## Hf2Ti5N7 (C2/m), C2/m order with 43% unlike pairs
r2SCAN+rVV10 results
remark: doubtful: it includes the strain energy of another functional's geometry
enthalpy of formation: -2.04 eV per atom